Computed values

A neutral Ba vacancy in BaY3Ru (P63/mmc) (30-atom cell) was studied in r²SCAN, where its density of states within about 0.4 eV of the Fermi level equals 0.957 states/eV per atom.